First-principles data

Compound  Symmetry  System  Method  Remark  Result
Pb2ZrTiO6  Pmm2  -  MACE-MPA-0+D3(BJ) (machine-learned potential)  without LO-TO splitting  highest zone-center phonon 702 cm-1
Ga3PAs2  P3m1  on the lattice of Al3PAs2  DFT-PBE  -  hole mass (harmonic mean over directions) 0.103 m_e
ordered Cd0.5Zn0.5S  P3m1  +1.5% biaxial strain in the (0001) plane  PET-MAD-S 1.6 (machine-learned potential)  -  energy relative to the unstrained cell 3.407 meV/atom; mean in-plane stress, positive in tension 1.607 GPa
FeMgClBr3  -  freestanding sheet, +1% uniaxial strain in its plane, at right angles to a shortest lattice vector  DFT-PBEsol  -  density of states within about 0.2 eV of the Fermi level 0.661 states/eV per atom; spin polarisation near the Fermi level -100 %; largest spin moment on one atom 3.457 μB; energy relative to the unstrained cell 0.356 meV/atom; uniaxial stress, positive in tension 0.351 N/m